First-principles data

When ScAgZn2 intermetallic (F-43m) is calculated with HSEsol, the density of states within about 0.4 eV of the Fermi energy is 0.333 states/eV per atom.
When InNi2TiZrSb (Fdd2) is calculated with HSEsol, the directionally averaged hole effective mass (harmonic mean) is 0.709 m₀.
When AgMnO2 (C2/m) is calculated with LDA (remark: not the ground state), the density of states within about 0.2 eV of the Fermi energy is 0.163 states/eV per atom, the ⟨vF⟩ is 2.017 10⁵ m/s, the degree of spin polarisation around EF is 7.22 % and the maximum site-projected spin moment is 3.527 μB.
When Nb3Te (Pm-3n) is calculated with mBEEF, the average volume per atom is 17.8 Å³ per atom.
We ran HSE06 on gallium-site tin (SnGa) (site 1 of 5) in Ga5InP2As4 (Pmm2) (1 in 10) and found that its calculated max. energy gap near EF is 0.968 eV and its calculated energy gap between occupied and unoccupied states is 0.000 eV.
We ran PBEsol on the (11-20) surface of InAl3As2Sb2 (P3m1) (6.4 Å film) and found that its E_surf is 0.52 J m-2.
We ran HSE06 on calcium-site bismuth (BiCa) in BaCaGe (barium calcium germanide) (Pnma) (1 in 8) and found that its calculated energy gap between occupied and unoccupied states is 0.000 eV.
When a (100)-oriented surface of NiLaGeN (P4/nmm) (7.6 Å film) is calculated with HSE06, the calculated electronic band gap is 0.00 eV.
We ran vdW-DF2 on a (100)-oriented surface of Co4Ni3 intermetallic (Immm) (3.6 Å film) and found that its density of states within about 0.2 eV of the Fermi energy is 1.285 states/eV per atom, its degree of spin polarisation around EF is -78.97 % and its maximum site-projected spin moment is 1.837 μB.
When the (100) surface of Au6Cu3Ga2 (P-1) (13.7 Å film) is calculated with LDA (remark: doubtful: it includes the strain energy of another functional's geometry), the E_surf is 1.51 J m-2.
When MgNbZn2 intermetallic (P4/mmm) is calculated with LDA (remark: doubtful: it includes the strain energy of another functional's geometry), the formation energy per atom is -0.06 eV/atom.
We ran r2SCAN on Al3P2Sb (Imm2) and found that its lattice constant a is 4.031 Å, its b-axis length is 12.10 Å and its unit-cell edge length c is 5.700 Å.
When Nb4CoAs (niobium cobalt arsenide) (P4/mcc) is calculated with WC (remark: doubtful: it includes the strain energy of another functional's geometry), the formation energy per atom is -0.33 eV/atom.
We ran LDA on a neutral B interstitial in Y8Ge3TeSe4 (R-3m) (32-atom cell, from the pure elements) (remark: doubtful: it includes the strain energy of another functional's geometry) and found that its formation energy is 1.98 eV.
We ran r2SCAN on a (11-20)-oriented surface of Ag2Ba2AsSb (P-6m2) (9.4 Å film) and found that its E_vac − E_VBM is 3.58 eV.
We ran r2SCAN on a (100)-oriented surface of NbWB (niobium tungsten boride) (Cmcm) (8.1 Å film) and found that its calculated electronic band gap is 0.00 eV.